NaSr2AcSe4 in P2/m by hybrid DFT (HSE06) → calculated energy band gap 2.5 eV
GaB2N2P in P3m1 by HSE06+D3(BJ) → density of electronic states g(E) within roughly 0.4 eV on either side of the Fermi level 0.070 states/eV per atom
tetragonal As1 Ni5 Si1 in P4/mmm by hybrid DFT (HSE06) → density of electronic states g(E) within roughly 0.2 eV on either side of the Fermi level 0.389 states/eV per atom
Li2TlRhO4 in P2/m by N12 → calculated energy band gap 0.8 eV
tetragonal Hg1 Na2 S4 Si1 in I4̄2m, -1.5% strain applied along the [110] axis by HISS → volume per atom 24 Å³/atom
rhombohedral F1 N1 Th1 in R3̄m by SevenNet-0 (machine-learned potential) → volume per atom 16 Å³/atom
LiZnSBr in P3m1 by PET-OMat-S (machine-learned potential) → G_VRH 17.12 GPa, E_Hill 44.92 GPa, elastic modulus C11 77.11 GPa, elastic modulus C12 33.96 GPa, elastic modulus C13 20.08 GPa, elastic modulus C33 61.65 GPa
rhombohedral Al1 As5 In4 in R3m, at the lattice parameters of In₄AlP₅ by HISS → calculated minimum direct band gap 1.815 eV
kesterite Cu2CdGeS4 in I-4 by DFT (PBEsol) → ΔEf -0.4 eV/atom
orthorhombic Au4 Ca1 Pd6 Y1 in Immm by DFT (PBEsol) → volume per atom 18 Å³/atom
monoclinic Ge3 N4 Si1 in Pm by DFT (PBEsol) → volume per atom 14 Å³/atom
orthorhombic Au5 Tl1 in Cmmm by PET-OMat-S (machine-learned potential) (remark: doubtful: it relaxed to a cell whose proportions differ from the given one's by over 8%) → volume per atom 19 Å³/atom